Computed values

Cu₃NaS₂SeTeZr (space group Cm, no. 8) by HSE06 (remark: doubtful: the cell and its end members may not have kept one structure) → energy of mixing from NaCu3ZrSe2S2 and NaCu3ZrTe2S2 in the Cmm2 structure -4.087 meV/atom